monoclinic Al₃YZn₂ in C2/m by DFT (r2SCAN) => resistivity × MFP, worst axis 25.6 ×10⁻¹⁶ Ω m²